Calculated properties

Calculations on L1₀-ordered AgAu (uniaxial strain ∥ [100]: +3%) with MACE-MPA-0 (machine-learned potential) (remark: without LO-TO splitting) yield a maximum zone-center phonon frequency (no LO-TO splitting) of 138 cm-1.